crystal; case; method; remark; reaction threshold energy from thermochemistry at 0 K [eV]
gas-phase ion-pair formation e⁻ + AsH(iPr) → As(iPr)⁺ + H⁻ + e⁻; -; PBE0-D3(BJ)//ωB97X-D3(BJ); not checked against measurements; 10.11
gas-phase ion-pair formation e⁻ + ZrCpBr → ZrCp⁺ + Br⁻ + e⁻; -; ωB97M-V//ωB97X-D3(BJ); not checked against measurements; 7.04
electron-impact cracking of InH2(OH2) gas to InH(OH2)⁺ + H + 2e⁻; -; r²SCAN-D4//ωB97X-D3(BJ); not checked against measurements; 8.72
the gas-phase dissociative ionization e⁻ + LuO → Lu + O⁺ + 2 e⁻; -; CCSD(T)//ωB97X-D3(BJ); "not checked against measurements; includes a large, rough spin-orbit shift; an atom's spin-orbit lowering may be too small"; 20.20
electron-impact cracking of CoI(CO)3 gas to Co(CO)3⁺ + I + 2e⁻; -; PBE0-D3(BJ)//ωB97X-D3(BJ); "not checked against measurements; a ground state's spin is unsure"; 9.64
gas-phase dissociative electron attachment e⁻ + Fe(CO)4(CNMe) → Fe(CO)4⁻ + CNMe; CNMe: methyl isocyanide; PBE0-D3(BJ)//ωB97X-D3(BJ); "not checked against measurements; the double hybrid and the other functionals disagree"; -0.38
gas-phase dissociative electron attachment e⁻ + ZrCl3(Me-amd) → ZrCl3⁻ + Me-amd; Me-amd: N,N'-dimethylacetamidinato; ωB97M-V//ωB97X-D3(BJ); "not checked against measurements; a ground state's spin is unsure"; 3.31
electron-impact dissociative attachment of ReH4 gas forming ReH3 and H⁻; -; PBE0-D3(BJ)//ωB97X-D3(BJ); "not checked against measurements; a ground state's spin is unsure"; 2.10
formation of the InF2⁺/Cl⁻ ion pair in electron collisions with free InF2Cl molecules; -; ωB97M-V//ωB97X-D3(BJ); not checked against measurements; 9.02
formation of the SiHF2⁺/F⁻ ion pair in electron collisions with free SiHF3 molecules; -; PBE0-D3(BJ)//ωB97X-D3(BJ); not checked against measurements; 12.01
gas-phase dissociative ionization e⁻ + B(vinyl)2 → B(vinyl)⁺ + C2H3 + 2 e⁻; -; r²SCAN-D4//ωB97X-D3(BJ); not checked against measurements; 12.59
gas-phase dissociative ionization e⁻ + WOCl4(SMe2) → WCl4(SMe2) + O⁺ + 2 e⁻; -; B2GP-PLYP-D3(BJ)//ωB97X-D3(BJ); not checked against measurements; 19.67
formation of the CClBr2⁺/Cl⁻ ion pair in electron collisions with free CCl2Br2 molecules; -; ωB97M-V//ωB97X-D3(BJ); not checked against measurements; 7.19
SeCl⁻ formation from gaseous Se(SiH3)Cl by electron-induced dipolar dissociation with loss of SiH3⁺; -; CCSD(T)//ωB97X-D3(BJ); not checked against measurements; 8.64
gas-phase dissociative electron attachment e⁻ + Me2C=CH2 → CH3C(CH)CH3 + H⁻; parent molecule: isobutene; CCSD(T)//ωB97X-D3(BJ); not checked against measurements; 4.05
the gas-phase dissociative electron attachment e⁻ + Ga(NMe2) → Ga⁻ + NMe2; -; PBE0-D3(BJ)//ωB97X-D3(BJ); "not checked against measurements; an atom's spin-orbit lowering may be too small"; 2.67